DFT results

Crystal	Symmetry	Method	Result
RuRhPd2	R3m	r²SCAN	interband ε2 (0.5 eV) 154; interband ε2 (0.75 eV) 89; interband ε2 (1 eV) 73; interband ε2 (1.25 eV) 54; interband ε2 (1.5 eV) 43; interband ε2 (2 eV) 34
Mo3V3Ta2	Immm	r²SCAN	interband ε2 (0.5 eV) 93; interband ε2 (0.75 eV) 41; interband ε2 (1 eV) 30; interband ε2 (1.25 eV) 29; interband ε2 (1.5 eV) 30; interband ε2 (2 eV) 26
Zr6NiPb2	P-62m	r²SCAN	interband ε2 (3 eV) 14; interband ε2 (5 eV) 10
YPd3As2	P-3m1	r²SCAN	interband ε2 (0.5 eV) 57; interband ε2 (0.75 eV) 47; interband ε2 (1 eV) 27; interband ε2 (1.25 eV) 12; interband ε2 (1.5 eV) 9.0; interband ε2 (2 eV) 7.5
Ag3GeS4	I-42m	r²SCAN	interband ε2 (0.5 eV) 18; interband ε2 (0.75 eV) 9.6; interband ε2 (1 eV) 6.0; interband ε2 (1.25 eV) 1.7; interband ε2 (1.5 eV) 1.4; interband ε2 (2 eV) 0.64
YB2C2	P4/mbm	r²SCAN	interband ε2 (0.5 eV) 19; interband ε2 (0.75 eV) 13; interband ε2 (1 eV) 4.1; interband ε2 (1.25 eV) 2.0; interband ε2 (1.5 eV) 1.2; interband ε2 (2 eV) 5.0
Zr6IrC4	Cmcm	r²SCAN	interband ε2 (0.5 eV) 74; interband ε2 (0.75 eV) 50; interband ε2 (1 eV) 39; interband ε2 (1.25 eV) 26; interband ε2 (1.5 eV) 23; interband ε2 (2 eV) 13
Hf3Rh4Zn	R-3m	r²SCAN	interband ε2 (3 eV) 14; interband ε2 (5 eV) 15
TaHf3Sc2N6	C2/m	r²SCAN	interband ε2 (3 eV) 0.98; interband ε2 (5 eV) 4.0
Sc2TiZn6	P6/mmm	r²SCAN	interband ε2 (3 eV) 8.3; interband ε2 (5 eV) 14
Y6Ge3Se2S	C2/m	r²SCAN	interband ε2 (0.5 eV) 14; interband ε2 (0.75 eV) 12; interband ε2 (1 eV) 13; interband ε2 (1.25 eV) 13; interband ε2 (1.5 eV) 12; interband ε2 (2 eV) 9.8
Bi2SnIn2	C2/m	r²SCAN+rVV10	interband ε2 (0.5 eV) 101; interband ε2 (0.75 eV) 42; interband ε2 (1 eV) 23; interband ε2 (1.25 eV) 21; interband ε2 (1.5 eV) 20; interband ε2 (2 eV) 19